First-principles data

- bare TiN(111), ending in Ti, Ru atom (bonded to 3 Ti of the surface) of reacted RuO4 (split into Ru (on Ti) and 4 × O (on Ti)), at a coverage of 1.08/nm²: r2SCAN+rVV10 (remark: other products may be lower) shortest adsorbate–surface Ru–Ti distance 2.31 Å, Ru-Ti bond length to surface (max) 2.43 Å, Δz above the uppermost heavy atom of the adsorbate-free surface 1.8 Å